formula & space group & system & functional & remark & result \\
\hline
amorphous multicomponent oxide with In, Ga and Zn cations in a mole ratio of 3:1:2 & - & metal with a share of the trapped electrons at an O vacancy holding one H (charge -1; with two electrons trapped on metals) & LAK on r2SCAN geometries & such values missed their lab check, which had only other elements; a learned potential made the glass; most sites may ionize in a larger cell; some sites include a lasting rearrangement of the glass; most sites are probably less stable than at charge +1 & average absolute ¹¹⁵In quadrupole coupling constant C_Q for the 4 sites where In is bonded to 5 O 226 MHz \\
gaseous GeF2(NH2) & - & name: amidodifluorogermanium & ωB97X-D3(BJ) & - & zero-point energy E_ZP 0.813 eV; lowest harmonic vibrational frequency 108 1/cm; harmonic wavenumber of the highest-frequency mode 3654 1/cm \\
cubic BAs & - & Na_i diffusion, path: the lowest for long-range travel, charge +1 & PBEsol & not checked against measurements & E_mig 1.88 eV; migration volume (positive if pressure raises the barrier) 3.2 Å³; dE_m/dε for in-plane biaxial strain, (001) plane (ε > 0 in tension) -42 meV/%; lower limit over orientations of the slope of hopping barrier versus tensile strain, uniaxial loading along [110] -80 meV/%; max. dE_m/dε over orientations (uniaxial stress ∥ [110], tensile ε > 0) 39 meV/% \\
D019 YAl3 & No. 194 & (10-10) top surface, current in that plane and perpendicular to [0001], single crystal with fully diffuse surfaces & r2SCAN + a Boltzmann size-effect model & not checked against measurements; its bulk resistivity comes from a calculation that missed its lab check & square-wire resistivity at 295 K and 5 nm linewidth 75.2 micro-ohm cm; square-wire resistivity at 295 K and 10 nm linewidth 48.6 micro-ohm cm; square-wire resistivity at 295 K and 20 nm linewidth 35.1 micro-ohm cm \\
fluorine interstitial in melt-quenched amorphous InGaZnO4 (3 K/ps) & - & at a site where it rests at charge -1 as a fluoride ion, with F bonded to Zn at 2.09 Å, Ga at 2.13 Å, In at 2.32 Å, Fermi level at the conduction band minimum, against ½F2 & DD-PBE0 & a learned potential made the glass; not checked against measurements; one site in one model & formation energy at charge -1 -3.42 eV \\
Pd & No. 225 & Cl_i diffusion & RPBE on rescaled r2SCAN geometries & not checked against measurements; run without spin, though r2SCAN would give the crystal moments & classical energy barrier to three-dimensional migration (no ZPE) 0.31 eV; migration energy E_m for three-dimensional diffusion including r2SCAN ZPE 0.30 eV \\
Ru(CO)2* dissociation to Ru(CO)* + CO* on RuAl(100)-Al & - & - & harmonic transition-state theory on r2SCAN+rVV10//rev-vdW-DF2 & the same calculation in rev-vdW-DF2 missed its lab check on barriers & decadic logarithm of the forward rate coefficient in s⁻¹ at 200 °C -11.1; decadic logarithm of the forward rate coefficient in s⁻¹ at 300 °C -7.0; decadic logarithm of the forward rate coefficient in s⁻¹ at 400 °C -4.2; base-10 logarithm of the per-site reverse rate constant in s⁻¹ at 300 °C and unit coverages 6.8 \\
4H-SiC & - & gallium–vacancy complex (Ga_Si–V_C), on the hexagonal site of Si and the quasi-cubic site of C, net spin 1 μB at charge 0 and 0 μB at charge -1, in a metastable form at charge 0 & HSE06 & such barriers missed their lab check, and real ones can be far lower & height of the crossing point above the initial-state minimum in the configuration coordinate diagram, electron capture at q = 0 0.01 eV; electron capture barrier from Marcus theory (initial charge state 0) 0.00 eV; height of the crossing point above the initial-state minimum in the configuration coordinate diagram, hole capture at q = -1 2.20 eV; Marcus barrier for valence-band hole capture by the -1 charge state 1.39 eV \\
the gas-phase dissociative ionization e⁻ + SiPhF3 → SiPhF2⁺ + F + 2 e⁻ & - & - & PBE0-D3(BJ)//ωB97X-D3(BJ) & not checked against measurements & thermodynamic threshold energy at 0 K 13.85 eV \\
Au adatom defect on a suspended 1T-HfS2 monolayer & - & - & r2SCAN+rVV10 & depends on the cell's size; not checked against measurements & binding energy of the free neutral atom to the sheet (positive if bound) 1.34 eV \\
the reaction Al(CH3)ClI* → Al(CH3)I* + Cl* on Al-terminated Al3Ti(110) & - & - & r2SCAN+rVV10//rev-vdW-DF2 & the same calculation in rev-vdW-DF2 missed its lab check & barrier height from the adsorbed reactant to the transition state 0.24 eV; transition-state energy referenced to the vapour-phase reactant -1.74 eV \\
free-standing (001) slab of polar orthorhombic (Pca21) ZrO2 with 8 cation layers & - & polar axis c, with 2 × (O replaced by 2 F) on each face per 27 Å² cell, faces named by its polarization as cut & r2SCAN on r2SCAN+rVV10 geometries & not checked against measurements; the film left that phase as it relaxed, and what it became depends on the search & slab excess energy over the bulk crystal and isolated HF and H2O at 0 K, divided by the combined area of both faces -1.595 J m⁻²; E_form referenced to monoclinic P21/c bulk and free molecular HF and H2O at 0 K -282.3 meV per cation; vacuum level difference between the polar faces (positive minus negative) 0.01 eV \\
gaseous ReO3(NH2) & - & name: amidotrioxorhenium & B2GP-PLYP-D3(BJ)//ωB97X-D3(BJ) & not checked against measurements & adiabatic ionization energy (AIE) 10.84 eV; vertical electron affinity 0.47 eV; adiabatic electron affinity EA_ad 1.18 eV; vertical detachment energy (VDE) of the anion 1.61 eV \\
oxygen vacancy near the a-Al2O3/a-InGa3Zn2O8 interface & - & 2.4 Å into the amorphous InGa3Zn2O8 from interface 1, at a site bonded to 2 Ga + 2 Zn & HSE06 & one site in one model; the glass itself may hold the carrier; includes a wider rearrangement of the stack; not converged with the cell's size; a lower structure may be missing; this method missed its lab check & defect level (+2/0) above E_V of a-InGa3Zn2O8 2.63 eV; conduction band minimum of amorphous InGa3Zn2O8 minus the (+2/0) charge transition level 0.23 eV; defect level (+2/0) above E_V of a-Al2O3 2.38 eV; conduction band minimum of amorphous Al2O3 minus the (+2/0) charge transition level 3.06 eV \\
hydrogenated amorphous carbon (a-C:H) with 36% H (modelled as C96H54) & - & one Ne atom & transition-state theory on r2SCAN on r2SCAN+rVV10 geometries & not checked against measurements; the glass is a bond-switching model; uncertain by an order of magnitude or more; a real film may be far more permeable & decadic logarithm of the gas permeability coefficient in mol/(m s Pa), low-concentration limit, 25 °C, median of 5 model cells -28.9; decadic logarithm of the gas permeability coefficient in mol/(m s Pa), low-concentration limit, 200 °C, median of 5 model cells -23.2; decadic logarithm of the gas permeability coefficient in mol/(m s Pa), low-concentration limit, 400 °C, median of 5 model cells -20.3 \\
organosilicate glass (SiCOH) with one methyl group to each Si (modelled as Si22C22O33H66) & - & reaction Si-O + HBr → Si-Br + H-O of one molecule with one Si-O bond, at one 1.64 Å bond picked for a low transition state, with the attacked Si bonded to O at 1.61, O at 1.64, O at 1.64 and C at 1.84 Å, and the leaving O to 2 Si at an angle of 127° to the bond & transition-state theory on r2SCAN+rVV10 & not checked against measurements; the glass is a bond-switching model; rough, as the saddle's unstable mode wasn't resolved; no tunnelling or back reaction & common logarithm of the preexponential factor A in s⁻¹ (T = 900 °C, zero-point contribution included) 11.6 \\
single interstitial Rh atom in a-Ti42C17N41 & - & relaxed from the largest voids, mean over sites & PBEsol on r2SCAN geometries & not checked against measurements; a learned potential made the glass & solution energy with bulk rhodium as the reference state -0.01 eV \\
gaseous Mo(CO)5(SMe2) & - & - & ωB97M-V//PBE0-D3(BJ) & - & electronic ground-state spin multiplicity 1 \\
aqueous cleavage of the Si-O bond of Si(OH)-O at a bridgehead of the cage Si(OSiH2O)3SiH (a cluster model of SiO2) by OH⁻ & - & 3 further explicit waters, etchant at 1 mol/L, associative path & r2SCAN-D4/SMD//B3LYP-D4 & this method missed its lab check; the change with temperature is unreliable & log10 k (Eyring, per bond, k in s⁻¹, 80 °C, 1 M etchant) 4.1 \\
GaN (0001) face covered with adsorbed hydrogen & - & neutral Ge atom on Ga's site, H on three top atoms in four, 1.05 nm² cell & RPBE//r2SCAN+rVV10 & r2SCAN+rVV10 missed its lab check; the polar slab has an unscreened field; the reference has a trapped carrier, so it depends on that one's depth & segregation energy from the fifth atomic layer to the top atomic layer (a covered site) (negative if favourable) -0.75 eV; segregation energy from the fifth atomic layer to the top atomic layer (a threefold site) (negative if favourable) -0.88 eV; segregation energy, E(atomic layer 3) − E(atomic layer 5) -0.35 eV \\
monoclinic Ga2O3 & - & vacancy on the gallium sublattice, on the Ga site with 4 O neighbours at a mean 1.84 Å, net spin 1 μB at charge -2 and 0 μB at charge -3, in a metastable form at charge -3 & r2SCAN + one-dimensional multiphonon theory with HSE06 coupling & one charge is never the lowest (negative U); such values missed their lab check badly, and real capture can be far faster & σ_n (direct multiphonon, 300 K, q = -2) 3.3e-19 cm² \\
Hf0.5Zr0.5O2 + 6.25 at.% Y (cation basis), orthorhombic Pbca, antipolar, with 1.56% of O sites empty to balance the dopant charge & - & clamped to the polar phase's (001) plane at 0% biaxial strain, in its own lowest orientation, one quasi-random Hf15Zr15Y2O63 cell & PBEsol & not checked against measurements & shortest edge length of the pseudo-cubic unit cell 5.050 angstrom; pseudocubic lattice parameter b_pc, with a_pc ≤ b_pc ≤ c_pc 5.074 angstrom; maximum pseudocubic lattice parameter 5.253 angstrom \\
interstitial C at the coincidence interface of C54 TiSi2(001) with Si-terminated 3C-SiC(111) & - & one solute atom per 0.59 nm², matched at 3:7 surface cells, rotated by 10.7°, SiC strained by 1.6% and 1%, with a the shortest axis and c the longest & r²SCAN & this method missed its lab check; an idealized interface, with no sites tried inside the SiC; includes a transfer of charge that parted faces wouldn't have & Rice-Wang change in work of separation per solute atom, solute on the SiC fracture surface (negative if embrittling) 0.90 eV; W_sep(segregated) − W_sep(clean) per unit area, solute on the SiC fracture surface 0.24 J m⁻² \\
Bi_Se defect in a free-standing 2H-MoSe2 monolayer & - & - & r2SCAN+rVV10 & not checked against measurements & neutral-defect formation energy with μ_Bi and μ_Se from solid Bi and solid Se 2.30 eV \\
free-standing (100) slab of polar orthorhombic (Pca21) HfO2 with 6 cation layers & - & polar axis c, with 2 × (O replaced by 2 F) on each face per 25 Å² cell & one-shot HSE06 on r2SCAN+rVV10 orbitals and geometries & not checked against measurements; the k-mesh can miss a band edge & electron affinity E_vac − E_C (bulk E_C, avg. of both faces) 3.98 eV \\
a shorted capacitor of wurtzite AlN (0001) between B-ended TiB2(0001) electrodes & - & 8 cation planes thick, AlB2-type TiB2 strained to fit the film, abrupt single-domain model, planes counted from the interface that the polarization points away from & r2SCAN+rVV10 & not checked against measurements & out-of-plane polar displacement of cations relative to anions in cation layer 1 0.58 angstrom; out-of-plane polar displacement of cations relative to anions in cation layer 2 0.61 angstrom; out-of-plane polar displacement of cations relative to anions in cation layer 3 0.61 angstrom; out-of-plane polar displacement of cations relative to anions in cation layer 4 0.60 angstrom; out-of-plane polar displacement of cations relative to anions in cation layer 5 0.60 angstrom; out-of-plane polar displacement of cations relative to anions in cation layer 6 0.61 angstrom \\
bare diamond(100), with symmetric dimers (2×1) & - & surface C atom (bonded to 3 C; level with the surface's top heavy atom; one of 16 alike) & r2SCAN on r2SCAN+rVV10 geometries & - & C Bader charge (ground state) -0.03 e \\
Mn_Si at the Σ11 (113)[1-10] symmetric tilt grain boundary in CaF2-type CoSi2 & - & one solute atom per 0.94 nm² & PBEsol & not checked against measurements; the fracture surfaces are metastable & Rice-Wang change in work of separation per solute atom, solute at its most stable site on either fracture surface (negative if embrittling) -1.32 eV \\
wurtzite GaN & No. 186 & substitutional beryllium on the gallium site, net spin 1 μB at charge 0 and 0 μB at charge -1 & DD-r2SCAN & this level is far from its measurements; such values missed their lab check & effective phonon frequency ħΩ for charge state 0 in the 0/-1 configuration coordinate diagram 35 meV; ΔE_rel at q = -1, initial geometry q = 0 1.24 eV; electron–phonon coupling strength (Huang–Rhys factor) in charge state -1, from the geometry of charge state 0 24; effective phonon frequency ħΩ for charge state -1 in the 0/-1 configuration coordinate diagram 50 meV; free-to-bound emission linewidth at 0 K (electron capture in charge state 0) 0.45 eV \\
Cl solute at the fcc Ir Σ3 (111)[1-10] STGB (coherent twin) & - & 1.3 solute atoms per nm² & PBEsol & the same calculation in r2SCAN missed its lab check & min. E_seg, E(most stable segregation site) − E(most stable site in bulk Ir) -0.17 eV \\
beta-Si3N4 & No. 176 & magnesium–oxygen complex (Mg_Si–O_N), charge 0, spin 1/2, on the N site with 3 Si at a mean 1.74 Å, about C1 symmetry, nucleus: Mg with 3 N at 1.91 to 2.00 Å and 1 O at 1.96 Å, part of the defect, 2.0 Å from the atom with the most spin & HSE06 & - & integrated spin magnetization in the atom's Voronoi volume -0.001 electrons; PAW-sphere s spin population of the atom -0.001 electrons; N_p↑ − N_p↓ in the atom's PAW sphere -0.001 electrons \\
gas-phase reaction ZnCl(OtBu) → ZnCl(OH) + Me2C=CH2 & - & - & r2SCAN-D4//PBE0-D3(BJ) & not checked against measurements & reaction enthalpy at 298 K 63.6 kJ/mol \\